Computed values

crystal & space group & method & result \\
\hline
La8IrSe4S3 & R-3m & r2SCAN+rVV10 & interband ε2 (3 eV) 5.8; interband ε2 (5 eV) 6.8 \\
Li₂RbAsI₆ & R-3 & r2SCAN+rVV10 & volume 39 Å³/atom \\
Zn₂HfGe & P4/mmm & r²SCAN & plasma frequency 6.58 eV; rms Fermi velocity 8.94 ×10⁵ m/s; resistivity times mean free path 11.0 ×10⁻¹⁶ Ω m²; lowest plasma frequency 6.17 eV; highest plasma frequency 6.77 eV; resistivity times mean free path along best axis 10.4 ×10⁻¹⁶ Ω m² \\
Cu₂Y₃La & P4/mmm & r²SCAN & field gradient Vzz (La) -11.8 ×10²¹ V/m²; field gradient's asymmetry (La) 0.00; quadrupole coupling size (La) 58.9 MHz; highest NQR line (La) 12.6 MHz; field gradient Vzz (Cu) 0.49 ×10²¹ V/m²; field gradient's asymmetry (Cu) 0.00 \\